First-principles data

Pt5InSi (space group P4/mmm), (001) surface, ending in 2 Pt over Si by DFT-r2SCAN -> WF 5.42 eV
Li4Ca2MgSi2N6 (space group C2/m, no. 12), Cu at the Mg position (Cu_{Mg}) by r²SCAN with HSE06 band edges -> number of unpaired electrons in the +1 charge state 0.00, number of unpaired electrons in the 0 charge state 1, number of unpaired electrons in the -1 charge state 0.00
Ta2NbO7F(120) surface (space group Cmmm, no. 65), O termination above TaO by DFT-r2SCAN -> vertical relaxation of surface oxygen (negative towards the centre of the slab) 0.20 Å
tantalum palladium selenide (Ta2PdSe6) (space group C2/m, no. 12), (40-1) surface, Se termination above Se, Ta, Se and Pd by r²SCAN+rVV10 -> WF 5.40 eV
potassium silver tantalum sulfide (K2AgTaS4) (space group Fddd, no. 70), (010) surface, 2 S termination above K2AgTa, from the bulk band edges by r²SCAN+rVV10 -> EA 3.09 eV
Sr2CuO2Br (space group R-3m), F on O's site by r²SCAN with HSE06 band edges -> zero-phonon line energy E_ZPL for capture of a hole by the defect with charge 0 2.95 eV, Franck–Condon shift for hole capture at charge 0 0.96 eV, luminescence peak if a centre of charge 0 captures a hole radiatively 1.99 eV, emission linewidth at 300 K for hole capture by the 0 charge state 0.55 eV
PbFCl-type neodymium oxide chloride, Nd vacancy defect (Vac_{Nd}) by r²SCAN with HSE06 band edges -> unpaired electron count excluding 4f shells at charge +3 0.00, unpaired electron count excluding 4f shells at charge +2 1, unpaired electron count excluding 4f shells at charge +1 0.00, unpaired electron count excluding 4f shells at charge -2 1, unpaired electron count excluding 4f shells at charge -3 0.00
beta-triboron silicide, P at the Si position (P_{Si}), Wyckoff position 8i (0.23, 0.25, 0.56) by r²SCAN with HSE06 band edges (remark: further charges may be stable) -> transition level ε(1+/0) measured from the VBM 1.59 eV, transition level ε(1+/0) measured down from the CBM 0.59 eV
C8H16FeN4Na2O4S2(100) surface (space group P21/c, no. 14), H0.5O0.5 (out of HON) termination above 0.5 H (out of 2 H), a half-occupied layer of Na, 1.5 H (out of 2 H), H0.5O0.5N (out of HON) and H, from the bulk band edges by r²SCAN+rVV10 -> EA 1.86 eV
gallium monoarsenide (GaAs), vacancy-mediated P diffusion on the As sublattice, charge state -1 by DFT-r2SCAN (remark: this method missed its lab check) -> ΔEm for three-dimensional migration 2.37 eV
Gd-Ag-In compound GdAg2In (space group Fm-3m, no. 225), (110) surface, GdAg2In termination above GdAg2In by DFT-r2SCAN -> half the trace of the surface stress tensor (tensile positive) 1.4 N/m
indium gallium vanadium fluoride (InGaVF6) (space group P312, no. 149), (0001) surface, a half-occupied layer of In termination above 3 F by r²SCAN+U -> μ_loc (topmost V atoms) 2.27 Bohr magnetons